Simulation summary

## vanadium trialuminide (Al3V) [I4/mmm, No. 139], complex of a missing Al atom and an interstitial C atom, Al(4d) vacancy, DO22 structure
RPBE + defect scattering theory results
remark: not checked against measurements; only the initial slope, as a whole at.% may add far less
Δρ_0,avg/c in the dilute limit: 95.9 μΩ cm per at.%

## HfSi2 [Cmcm], interstitial O next to a vacancy of Si, vacancy on the 4c Si site whose nearest neighbor is Si at 2.58 Å
r2SCAN + defect scattering theory results
remark: not checked against measurements
Δρ_0,avg/c in the dilute limit: 52.6 μΩ cm per at.%
residual resistivity increase per at.% of defects along [100], dilute limit: 28.9 μΩ cm per at.%
Δρ_0,b/c in the dilute limit: 100 μΩ cm per at.%
residual resistivity increase per at.% of defects along [001], dilute limit: 28.9 μΩ cm per at.%